DFT results

Pt3In2 in P6_3/mmc by DFT-LDA (remark: doubtful) => density of states within about 0.4 eV of the Fermi energy 0.227 states/eV per atom
LaAgCuGe2 in I-4m2, neutral La_i center, calculated in a cell of 25 atoms by HISS => density of states within about 0.4 eV of the Fermi energy 0.224 states/eV per atom
CrFe4Ir in F-43m, neutral V_Ir center, calculated in a cell of 24 atoms by r²SCAN (remark: doubtful: the cells may be in different spin or electronic states, so their differences needn't come from the stated change) => density of states within about 0.4 eV of the Fermi energy 1.002 states/eV per atom, spin polarization around the Fermi energy 16.39 %, M_tot per cell 48.62 μB, largest atomic spin magnetic moment 2.559 μB
Mg6Y2Zr in P6/mmm, neutral Zr-on-Y antisite, 27-atom cell by HISS => density of states within about 0.4 eV of the Fermi energy 0.658 states/eV per atom
WZnAl2 in I-4m2, Mo_W center, 1 in every 9 substituted by vdW-DF3-opt1 => density of states within about 0.4 eV of the Fermi energy 0.177 states/eV per atom
Ta2RuCoSi2 in R-3m by MS0 => density of states within about 0.4 eV of the Fermi energy 0.636 states/eV per atom
Mg2Sc3Ag in P4/mmm by r²SCAN => density of states within about 0.4 eV of the Fermi energy 0.934 states/eV per atom, arithmetic mean of the Voigt and Reuss shear moduli 34.49 GPa, E_Hill 86.83 GPa, c11 91.01 GPa, c12 48.39 GPa, c13 48.32 GPa
TaMo in P4mm by GGA-PBEsol => density of states within about 0.4 eV of the Fermi energy 0.674 states/eV per atom
Ti5Se4 in I4/m, La_Ti center (7-fold site), 6.67% La substitution by HSE => density of states within about 0.4 eV of the Fermi energy 0.482 states/eV per atom
Cs2KNiF6 in Fm-3m, Ba_Cs center, 1 in every 8 substituted by LDA+U => density of states within about 0.4 eV of the Fermi energy 0.275 states/eV per atom, spin polarization around the Fermi energy 98.29 %, M_tot per cell 4.999 μB, largest atomic spin magnetic moment 1.369 μB
CV2 in P-3m1 by r²SCAN => density of states within about 0.4 eV of the Fermi energy 0.516 states/eV per atom
TiNbV in P4/nmm by TASK => density of states within about 0.4 eV of the Fermi energy 1.252 states/eV per atom